First-principles data

compound & space group & experiment & method & result \\
\hline
KBaHgSb & F-43m & - & N12-SX & median energy of optical excitations 2.340 eV \\
orthorhombic perovskite YScO3 & - & YScO3 (phase not stated): band gap = 5.8 eV (film, co-sputtered on Ge) & DFT-HSE06 & computed bandgap 6.30 eV \\